Calculated properties

formula & case & theory & remark & Gibbs free energy barrier at 25 °C (largest rise from the reactants or any preceding minimum) [kJ/mol] & log₁₀(k_TST/s⁻¹) per bond (25 °C, [etchant] = 1 M) \\
\hline
the aqueous cleavage of the V-O bond of VO(OH)2-OVO(OH)2 (a cluster model of V2O5) by OH⁻ & 3 further explicit waters, etchant at 1 mol/L, hydrolysis & ωB97M-V/SMD//B3LYP-D4 & this method missed its lab check; the metal has fewer neighbors than in many solids, so may react far more easily than its film; the metal may hold too few waters; ωB97M-V's barriers on metals are below measured ones; forms with a further bridge, which can be much lower, were left out & 40.1 & 5.8 \\
the aqueous cleavage of the Si-O bond of Si(OSiH3)2(NH2)-OSiH3 (a cluster model of silicon oxynitride) by F⁻ & 3 further explicit waters, etchant at 1 mol/L, associative path & LC-ωPBE-D3(BJ)/SMD//B3LYP-D4 & this method missed its lab check & 82.3 & -1.6 \\
the aqueous cleavage of the Si-F bond of SiF3-F by H3PO4 & 3 further explicit waters, etchant at 1 mol/L, associative path & LC-ωPBE-D3(BJ)/SMD//B3LYP-D4 & this method missed its lab check & 55.1 & 3.1 \\
aqueous cleavage of the Si-Si bond of Si(OSiH3)(SiH3)(OH)-SiH3 (a cluster model of silicon with oxygen) by HF & 3 further explicit waters, etchant at 1 mol/L, associative path & LC-ωPBE-D3(BJ)/SMD//B3LYP-D4 & this method missed its lab check & 90.5 & -3.1 \\
cleavage of the Si–Si bond in the Si cluster model SiH₂(OH)-SiH₂SiH₃ by aqueous F⁻ & 3 further explicit waters, etchant at 1 mol/L, associative path & PBE0-D3(BJ)/SMD//B3LYP-D4 & this method missed its lab check & 52.3 & 3.6 \\
Si–O bond breaking by OH⁻(aq) in the Si(OH)₃-OB(OH)₂ cluster model of borosilicate glass & 3 further explicit waters, etchant at 1 mol/L, associative path & ωB97M-V/C-PCM//B3LYP-D4 & this method missed its lab check & 59.5 & 2.4 \\
O–O-preserving pathway for Sn–N cleavage by H₂O₂(aq) in a Sn(OH)₃-NHSn(OH)₃ cluster representing the oxidized surface of tin nitride & 3 further explicit waters, etchant at 1 mol/L, a path on which the metal first binds the new group & ωB97M-V/SMD//B3LYP-D4 & this method missed its lab check; a lower path may exist; the metal has fewer neighbors than in many solids, so may react far more easily than its film; the metal may hold too few waters; ωB97M-V's barriers on metals are below measured ones; forms with a further bridge, which can be much lower, were left out & 101.7 & -5.0 \\
silicon–fluorine bond scission in Si(OH)₂F-F on reaction with OH⁻ under aqueous conditions & 3 further explicit waters, etchant at 1 mol/L, associative path & r2SCAN-D4/SMD//B3LYP-D4 & this method missed its lab check & 49.3 & 4.2 \\